[rVV10] NbW2MoTe8 [P3m1, no. 156]: density of states within about 0.4 eV of the Fermi energy = 0.343 states/eV per atom
[HSE06] Pb3Sn2STe4(11-20) slab [R3m, no. 160], 8.9 Å thin film: ionisation energy = 4.92 eV
[r²SCAN] RuFeIr3, film, in (001) orientation,, thickness ≈ 10 Å, indices referred to the ordered cell, Pd substituted for the outermost Ir (remark: doubtful): calculated VBM–CBM gap = 0.00 eV
[r²SCAN+D3(BJ)-ATM] La2YLuO6 [R3, no. 146], neutral La vacancy (site 1 of 2), 30-site supercell: total spin moment m_s of the cell = 3 μB, largest local magnetic moment (spin contribution) = 0.461 μB
[LDA] HfFePd6 [P63/mmc], Au substituting for Pd (site 2 of 2), 1 in 24: density of states within about 0.4 eV of the Fermi energy = 0.653 states/eV per atom, spin polarisation in the vicinity of the Fermi level = -34.10 %, total spin moment m_s of the cell = 15.92 μB, largest local magnetic moment (spin contribution) = 3.214 μB
[r²SCAN] Fr2TlRhF6(110) slab [Fm-3m, no. 225], 13.1 Å thin film: ionisation energy = 5.03 eV
[rVV10] 4H-cadmium bromide: electron effective mass m* = 0.24 m_e
[HSE06] V5Mo(010) slab [C2/m, no. 12], 8.5 Å thin film (remark: doubtful: it includes the strain energy of another functional's geometry): surface formation energy = 2.70 J m-2